- B6NSb5 (Pmm2): r2SCAN calculated density 5.914 g cm⁻³, nearest-neighbor distance averaged over all atoms 2.042 angstrom, a-axis length 3.617 angstrom, unit-cell parameter b 10.74 angstrom, length of lattice vector c 4.970 angstrom, mean distance between the antimony site and the 4 closest atoms 2.273 angstrom
- PbPt3Sb2 (Cmcm): MACE-MPA-0 (machine-learned potential) lowest optical phonon frequency at Γ (imaginary shown as negative) 43.51 cm-1